Computed values

HSE06+SOC predicts that Al-doped a-Ti0.50(Si,Ge)0.50/Si0.5Ge0.5 contact sample 2 (dopant on Si site 1, plane 3, coordination: 2 Ge + 2 Si) has a dopant segregation energy referenced to the bulk of -0.71 eV and a change in electron Schottky barrier height of 0.332 eV.
HSE06 (unrelaxed) gives P for Si in plane 4 (site 7, with 4 Si as neighbours) at a contact of amorphous Ti0.50Si0.50 on Si, wide sample 5 a dopant segregation energy referenced to the bulk of -0.45 eV and a change in electron Schottky barrier height of -0.576 eV.